First-principles data

trigonal Bi2SbTe3 (P3m1), neutral antimony vacancy (6-fold site), 36 atoms per supercell, pure elements as reference / PBE+D3(BJ) / formation energy 1.72 eV